Calculated properties

DFT (PBEsol) predicts that the band of the N-C stretch of CH2 bonded to C and N (mixed with the N-C stretch of CH3 bonded to N; one mode per cell) at the reacting site before the step O-H* + (O)2Hf(NEtMe)2* → (O)3Hf(NEtMe)* + HNEtMe (earlier: Hf(NEtMe)4 binds at O-H and loses NEtMe as HNEtMe, then the grafted group loses NEtMe as HNEtMe to another O-H) on amorphous SiO2 with 4.1 OH per nm² (1.5 nm² cell) (remark: such values missed their lab check in r2SCAN+rVV10; one small patch, and a learned potential made the glass) has a harmonic vibrational wavenumber ν̃ of 1155 cm^-1.